DFT results

ZrGeO4 (I41/a), +2.25% uniaxial strain along [001], other dimensions held; DFT (PBEsol) (remark: doubtful); orientationally averaged effective hole mass (harmonic average): 1.504 m0
CsCl-type CsBr, at 3 gigapascals; PBE+D3(BJ); effective mass of electrons: 0.50 m0
AlB5N3P3 (P-6m2, hexagonal); HSE06@PBE; theoretical VBM–CBM gap: 0.92 eV
cubic perovskite CaTiO3; DFT (PBEsol); mass density: 3.978 g/cm^3; average distance from each atom to its closest neighbor: 2.081 angstrom; unit-cell edge length a: 3.843 angstrom; avg. NN distance at the Ca site (12 neighbors): 2.717 angstrom [lab value: a = 3.81 Å (E2_1 (perovskite type), listed as cubic, diffraction); CaTiO3 (orthorhombic phase II, Pnma): density 4.1 g/cm³ (298 K)]